Compound & Space group & Case & Theory & Computed E_gap [eV] \\
\hline
Ir2Ca2O5 & Pbam, orthorhombic & on the lattice of Ca2Co2O5 & PBEsol & 0.0 \\
Ba3MgNb2O9 & P-3m1 & at 10 GPa & WC & 2.9 \\